First-principles data

- Ga4Al3SbAs6 [R3m], +2.25% shear strain between [11-20] and [0001]: HSE06 hybrid DFT mean nearest-neighbour (NN) spacing 2.469 Å, distance from arsenic to the closest atom in its first coordination shell 2.455 Å, maximum distance from As to its first-shell neighbors 2.488 Å
- L12 FePt₃ [Pm3̄m], +1.6% biaxial strain in (001), no Poisson relaxation: DFT (PBEsol) (remark: not the ground state) mean nearest-neighbour (NN) spacing 2.749 Å, distance from iron to the closest atom in its first coordination shell 2.749 Å, maximum distance from Fe to its first-shell neighbors 2.770 Å
- monoclinic Nb₂Ni₇ [C2/m], +3% shear deformation between [100] and [010]: r2SCAN meta-GGA mean nearest-neighbour (NN) spacing 2.370 Å, distance from niobium to the closest atom in its first coordination shell 2.601 Å, maximum distance from Nb to its first-shell neighbors 3.338 Å
- tetragonal Pt₄Au₃Sn [I4/mmm], lattice fixed to that of Pt₄Cu₃Sn: r2SCAN meta-GGA mean nearest-neighbour (NN) spacing 2.676 Å, ⟨dNN⟩ (Au site, 12-fold coordination) 2.743 Å
- tetragonal ordered Sr₀.₅Ca₀.₅F₂ [P4/mmm], -3% biaxial strain in (001), no Poisson relaxation: HSE06 hybrid DFT mean nearest-neighbour (NN) spacing 2.386 Å, distance from strontium to the closest atom in its first coordination shell 2.438 Å, maximum distance from Sr to its first-shell neighbors 2.440 Å
- orthorhombic In₆AlPSb₆ [Imm2], lattice fixed to that of Ga₆AlPSb₆: r2SCAN meta-GGA mean nearest-neighbour (NN) spacing 2.569 Å, ⟨dNN⟩ (In site, 4-fold coordination) 2.651 Å
- tetragonal Ba₂SH₂ [I4/mmm], lattice fixed to that of Ra₂SH₂: r2SCAN meta-GGA mean nearest-neighbour (NN) spacing 2.861 Å, ⟨dNN⟩ (Ba site, 4-fold coordination) 2.697 Å
- orthorhombic Ag₂Te₃ [Fdd2], +5.4% shear deformation between [001] and [100]: r2SCAN meta-GGA mean nearest-neighbour (NN) spacing 2.756 Å, distance from tellurium to the closest atom in its first coordination shell 2.716 Å, maximum distance from Te to its first-shell neighbors 3.295 Å
- tetragonal GdAgOS [P4/nmm], lattice fixed to that of GdAgOSe: DFT (PBEsol) mean nearest-neighbour (NN) spacing 2.489 Å, ⟨dNN⟩ (S site, 4-fold coordination) 2.696 Å
- open-framework Si (Si24), +1.6% [001] uniaxial strain, lateral dimensions fixed: HSE06 hybrid DFT mean nearest-neighbour (NN) spacing 2.344 Å, distance from silicon to the closest atom in its first coordination shell 2.338 Å, maximum distance from Si to its first-shell neighbors 2.386 Å
- tetragonal Hf₄NbGa₃ [I4/mmm], lattice fixed to that of Ti₄NbGa₃: r2SCAN meta-GGA mean nearest-neighbour (NN) spacing 2.715 Å, ⟨dNN⟩ (Hf site, 14-fold coordination) 2.931 Å
- rhombohedral Mg₂ZrTiO₆ [R3], +3% biaxial strain in (112̄0), no Poisson relaxation: r2SCAN meta-GGA mean nearest-neighbour (NN) spacing 1.984 Å, distance from titanium to the closest atom in its first coordination shell 1.893 Å, maximum distance from Ti to its first-shell neighbors 2.184 Å